{"compound": "6H-silicon carbide", "system": "input structure in space group P63mc", "method": "r²SCAN+D4", "remark": "doubtful: it includes the strain energy of another functional's geometry", "structural energy difference relative to the R3m form [meV per atom]": -0.79}